First-principles data

α-gallium oxide [R-3c, no. 167] / DFT-PBEsol / lattice constant a: 5.005 Å / lattice constant c: 13.45 Å / density: 6.400 g/cm³ / mean distance to the nearest neighbour: 1.932 Å / shortest distance from O to its first shell of neighbours: 1.932 Å / longest distance from O to its first shell of neighbours: 2.078 Å [measured: a = 4.98, c = 13.43 Å (α), density = 6.44 g/cm³ (α, X-ray density)]
orthorhombic CoFe4NiPt2 [Amm2, no. 38] / DFT-PBEsol / calculated band gap: 0.0 eV
rhombohedral Cl2F3Li5 [R-3m, no. 166], at 3 GPa / DFT-PBEsol / calculated band gap: 4.7 eV
trigonal C2Ge2PbSi3 [P3m1, no. 156] / DFT-PBEsol (remark: doubtful: it includes the strain energy of another functional's geometry) / formation energy: 0.2 eV per atom
Sc2GaAlO6 [P-6m2], -0.8% uniaxial strain along [0001] / DFT-PBEsol / volume: 11 Å³ per atom
monoclinic GeSSe [Cc, no. 9] / DFT-PBEsol / volume: 25 Å³ per atom
cubic CaLi2Si [Fm-3m, no. 225] / DFT-PBE (remark: doubtful) / density of states within about 0.4 eV of the Fermi level: 0.064 states/eV per atom
hexagonal Co3O8Zn2 [P6_3mc, no. 186], +1% biaxial strain in the (0001) plane / DFT (r2SCAN) / strain normal to the (0001) plane: -1.062 %
trigonal ClNPbZn [P3m1, no. 156], -3% biaxial strain in the (0001) plane / rev-vdW-DF2 / volume: 22 Å³ per atom
monoclinic Cd5S5SeZn [P2, no. 3], +3% uniaxial strain along [001], other dimensions held / DFT (LDA) / hole mass (harmonic mean over directions): 0.224 m_e
ReNbS2Te2, sheet / DFT (r2SCAN) / calculated band gap: 0.9 eV
InBa2NbO6 [P4/mmm], at 4.5 GPa / DFT (LDA) / calculated band gap: 0.0 eV